Calculated properties

formula & symmetry & case & functional & remark & result \\
\hline
monoclinic ordered Ga0.125Al0.875N & Cm & point defect Ta_Al, ordered compound, not a random alloy, Wyckoff site 4b, 4 × N at d_avg = 1.89 Å & DFT (r2SCAN) & - & distance from the Ta atom to its nearest neighbour, N (charge +1) 1.96 Å; displacement of the Ta atom from the lattice site (charge +1) 0.16 Å; distance from the Ta atom to its nearest neighbour, N (charge 0) 2.05 Å; displacement of the Ta atom from the lattice site (charge 0) 0.30 Å \\
wurtzite gallium nitride & P63mc & point defect Ta_Ga & hybrid DFT (HSE06) & - & distance from the Ta atom to its nearest neighbour, N (charge +2) 1.94 Å; displacement of the Ta atom from the lattice site (charge +2) 0.04 Å; distance from the Ta atom to its nearest neighbour, N (charge +1) 1.97 Å; displacement of the Ta atom from the lattice site (charge +1) 0.11 Å \\
beta-silicon nitride & - & point defect Ta_Si & DD-RSH-CAM & this charge state isn't settled & distance from the Ta atom to its nearest neighbour, N (charge -2) 1.99 Å; displacement of the Ta atom from the lattice site (charge -2) 0.40 Å; distance from the Ta atom to its nearest neighbour, N (charge -4) 1.81 Å; displacement of the Ta atom from the lattice site (charge -4) 0.76 Å; distance from the Ta atom to its nearest neighbour, N (charge -5) 1.85 Å; displacement of the Ta atom from the lattice site (charge -5) 0.64 Å \\
ScAl7N8 & Cm & interstitial Ta, an ordered alloy & DFT (r2SCAN) & this charge state isn't settled & distance from the Ta atom to its nearest neighbour, N (charge +2) 2.18 Å; distance from the Ta atom to its nearest neighbour, N (charge +1) 2.17 Å \\
InAl7N8 & Cm & interstitial Ta, an ordered alloy & hybrid DFT (HSE06) & this charge state isn't settled & distance from the Ta atom to its nearest neighbour, N (charge +5) 1.97 Å; distance from the Ta atom to its nearest neighbour, N (charge +4) 1.89 Å; distance from the Ta atom to its nearest neighbour, N (charge +3) 2.05 Å; distance from the Ta atom to its nearest neighbour, N (charge +2) 2.07 Å; distance from the Ta atom to its nearest neighbour, N (charge +1) 2.03 Å; distance from the Ta atom to its nearest neighbour, N (charge 0) 2.07 Å \\
h-boron nitride & - & point defect Ta_i & r²SCAN+rVV10 & - & distance from the Ta atom to its nearest neighbour, N (charge +2) 2.34 Å; distance from the Ta atom to its nearest neighbour, B (charge +1) 2.33 Å; distance from the Ta atom to its nearest neighbour, B (charge 0) 2.32 Å; distance from the Ta atom to its nearest neighbour, B (charge -1) 2.33 Å \\